Computed values

FeB-type YPt / r2SCAN+rVV10 / shear modulus 37 GPa / Young's modulus 101 GPa
monoclinic FeNbO4 (space group P2/c, No. 13) / HSE06 / magnetic moment 0.00 μB per atom
IrN2 (space group P21/c), interstitial H / the study of a defect (r2SCAN, against HSE06's band edges) / defect's formation energy in mid-gap, under the growth that favours it 2.33 eV
LaTa7O19 (space group P-6c2, No. 188) / the study of doping limits (r2SCAN, against HSE06's band edges) / p-type doping limit above the valence-band top 1.82 eV
MgAuIn(331) surface (space group F-43m, No. 216) / r2SCAN+rVV10 / surface energy 1.03 J/m²
NiNb4S8(0001) surface (space group P63/mmc, No. 194) / RPBE / adsorption energy of whole H2O in RPBE -0.63 eV
Mg2CoGa3 (space group Cmcm), (110) surface / r2SCAN / surface energy 0.77 J/m²
6R-CaSi2 (space group R-3m, No. 166) / r2SCAN / shear modulus 44 GPa / Young's modulus 107 GPa
CaZn2P2 (space group P-3m1) / DD-r2SCANH with spin-orbit coupling / excess of the least direct gap over the band gap by DD-r2SCANH 0.37 eV
AgZnInSe3 (space group Cm), interstitial H / a hydrogen-like model (on r2SCAN+rVV10's band mass) (remark: a hydrogen-like estimate) / defect's donor level by DD-RSH-CAM, below the conduction-band bottom 0.01 eV / defect's deepest level by DD-RSH-CAM, from the nearer band edge 0.01 eV
Fe2TiO5 (space group C2/c, No. 15) / r2SCAN+U / shear modulus 89 GPa / Young's modulus 233 GPa
Er3Ni7Be2 (space group R-3m), (0001) surface / r2SCAN / adsorption energy of F by r2SCAN -2.703 eV
NaTaN2 (space group R-3m, No. 166) / r2SCAN+rVV10 / shear modulus 111 GPa / Young's modulus 267 GPa
Hf2Te (space group P4/nmm, No. 129) / r2SCAN+rVV10 / magnetic moment 0.00 μB per atom
Ta2PtSe7 (space group C2/m), (201) surface / r2SCAN+rVV10 / surface energy 0.29 J/m²
Pd7Te(111) surface (space group Fm-3m, No. 225) / RPBE / adsorption energy of O by RPBE 1.614 eV / adsorption energy of OOH by RPBE 4.04 eV / adsorption energy of O less that of OOH by RPBE -2.43 eV
SiSeS (space group P21/c), Cl on Se's site / r2SCAN+rVV10, against HSE06's band edges / defect's donor level, below the conduction-band bottom 1.73 eV / defect's acceptor level, above the valence-band top 1.97 eV / defect's deepest level, from the nearer band edge 1.73 eV
La3SbSe6 (space group Cmc21, No. 36) / an optimally tuned hybrid (PBE-based, with a spin-orbit correction) / calculated excess of the least direct gap over the band gap, by the optimally tuned hybrid 0.05 eV
Ti8CN4 (space group P-4m2, No. 115), Sb in dilute solid solution / PBEsol / heat of solution of Sb on Ti's site 3.28 eV / heat of solution of Sb on Ti's site at saturation 4.21 eV / change of volume by one atom of Sb on Ti's site 6.9 Å³
Cu6ZnGe (space group P4/mmm) / r2SCAN+rVV10 / calculated band gap 0.00 eV
Mn4FeGe3 (space group P-6c2, No. 188) / r2SCAN / shear modulus 57 GPa / Young's modulus 146 GPa
Fe7Si4O16 (space group P1) / r2SCAN+U / magnetic moment 0.07 μB per atom
SrCu2Sn2 (space group C2/m, No. 12) / r2SCAN+rVV10 / volume 22.0 Å³ per atom
Fe5Pt4 (space group I4/mmm), (301) surface / r2SCAN / surface energy 1.90 J/m²
La5TcSn2 (space group Ibam) / r2SCAN+rVV10 / magnetic moment 0.00 μB per atom
AgGa3(NO2)4(NO3)16 (space group P1, No. 1) / r2SCAN+rVV10 (remark: the magnetic order is undecided) / largest atomic moment 0.61 μB / magnetisation 0.02 T / lead of parallel spins over the best other order 0.0 meV per magnetic atom
Al4SnO7 (space group Pmn21, No. 31) / HSE06 / calculated band gap 4.67 eV
CdAs2O6 (space group P-31m) / r2SCAN+rVV10 / density-of-states mass of the electrons 0.29 mₑ / density-of-states mass of the holes 7.30 mₑ / electrons' least distance to the next band, among the states near their edge 2.86 eV / electron mass in the lightest direction 0.28 mₑ / electron mass in the heaviest direction 0.34 mₑ / distance from the electrons' edge to the other spin's 0.00 eV
Sr3(PO4)2 (space group C2/c, No. 15) / r2SCAN / elongation of the equilibrium shape 1.03 / mean surface energy of the equilibrium shape 0.66 J/m² / formation energy of a 5 nm particle -3.053 eV per atom / sphericity of the equilibrium shape 0.911
RbBiClF3 (space group Pbca, No. 61) / r2SCAN / formation energy -2.47 eV per atom
rutile TiO2 / r2SCAN+U+rVV10 / density 4.26 g/cm³; vs lab value: density = 4.2 g/cm³ (rutile, 293 K)
Sr3RhZn3 (space group C2/m, No. 12) / r2SCAN / formation energy -0.30 eV per atom